Calculated properties

At the r2SCAN meta-GGA level, Sn substituting for Sb (next to 2 Al and 2 Ga) in Ga2AlSb3 (space group Cmc21) (1 in 24) shows a cell parameter a of 13.02 angstrom, a lattice parameter b of 7.489 angstrom, a length of lattice vector c of 7.144 angstrom, an average distance from the impurity site to the 4 nearest atoms of 2.626 angstrom and a relative change in volume per atom of -0.009 %.
At the r2SCAN meta-GGA level, a Bi_Mn center in rhombohedral MnCr2SnO6 (space group R3, No. 146) (1 in every 4 substituted) shows a cell parameter a of 5.237 angstrom, a length of lattice vector c of 13.88 angstrom, an average distance from the impurity site to the 6 nearest atoms of 2.337 angstrom and a relative change in volume per atom of 3.093 %.
According to r2SCAN meta-GGA, a Cl_S center (site 1 of 5) in monoclinic CdZn5S5Se (space group Cm, No. 8) (1 in every 15 substituted) has a cell parameter a of 6.718 angstrom, a lattice parameter b of 3.879 angstrom, a length of lattice vector c of 19.67 angstrom, an average distance from the impurity site to the 4 nearest atoms of 2.638 angstrom and a relative change in volume per atom of 1.084 %.
According to r2SCAN meta-GGA, tetragonal YVSe4 (space group I4_1/a, No. 88) has a cell parameter a of 6.421 angstrom, a length of lattice vector c of 14.65 angstrom, a ρ of 5.010 g/cm³, an average nearest-neighbor distance ⟨d_NN⟩ of 2.402 angstrom and an avg. distance from V to its 4 NNs of 2.292 angstrom.
At the r2SCAN meta-GGA level, an As_Sn center (site 2 of 4) in monoclinic La3Ru2Sn7 (space group P2/m, No. 10) (1 in every 14 substituted) shows a cell parameter a of 4.720 angstrom, a lattice parameter b of 4.686 angstrom, a length of lattice vector c of 14.07 angstrom, an average distance from the dopant site to its nearest neighbor of 2.395 angstrom and a relative change in volume per atom of -1.437 %.
At the r²SCAN+rVV10 level, a Sn_Ge center (4-fold site) in orthorhombic GeS (space group Amm2, No. 38) (1 in every 12 substituted) shows a cell parameter a of 3.592 angstrom, a lattice parameter b of 8.936 angstrom, a length of lattice vector c of 8.153 angstrom, an average distance from the impurity site to the 4 nearest atoms of 2.711 angstrom and a relative change in volume per atom of 2.145 %.
According to GGA-PBEsol, cubic Gd3Cu3Sb4 (space group I-43d, No. 220) has a cell parameter a of 9.494 angstrom.
At the r²SCAN+D3(BJ) level, an Au_Hg center in orthorhombic HgO (1 in every 16 substituted) shows a cell parameter a of 6.664 angstrom, a lattice parameter b of 5.422 angstrom, a length of lattice vector c of 3.553 angstrom, an average distance from the impurity site to the 2 nearest atoms of 2.036 angstrom and a relative change in volume per atom of -1.252 %.
According to GGA-PBEsol, V2Se3 (space group P21/m) has a cell parameter a of 6.254 angstrom, a lattice parameter b of 3.268 angstrom, a length of lattice vector c of 8.636 angstrom, a ρ of 6.570 g/cm³, an average nearest-neighbor distance ⟨d_NN⟩ of 2.417 angstrom and a lattice parameter β (conventional cell) of 104.0 degrees.
According to r2SCAN meta-GGA, a Cd_Au center in hexagonal AuAg (space group P-6m2, No. 187) (with 8.33% cadmium) (remark: doubtful: differences from other cells or methods may come from unequal k-meshes, smearings or other settings) has a cell parameter a of 2.901 angstrom, a length of lattice vector c of 4.811 angstrom and a relative change in volume per atom of 0.694 %.
At the r2SCAN meta-GGA level, a Sn_Nb center (site 1 of 2) in trigonal Ta3Nb2V2N7 (space group P3m1, No. 156) (with 25% tin) (remark: doubtful: the cells may differ in a second way, such as a distortion that only some of them made, so their differences needn't come from the stated change) shows a cell parameter a of 2.909 angstrom, a length of lattice vector c of 20.18 angstrom, an average distance from the impurity site to the 6 nearest atoms of 2.665 angstrom and a relative change in volume per atom of 3.401 %.
At the GGA-PBEsol level, a thin (110)-oriented layer of Rh4Pt5 (thickness ≈ 12 Å, indexed as {100} in the underlying cubic cell) shows a cell parameter a of 3.854 angstrom, a lattice parameter b of 11.57 angstrom, an average nearest-neighbor distance ⟨d_NN⟩ of 2.675 angstrom and a distance between the outermost atomic planes of 9.521 angstrom.